r2SCAN meta-GGA predicts that trigonal InGaAlN3 in P3m1, no. 156 (at 10 GPa) has a change in cell volume of -5.011 %.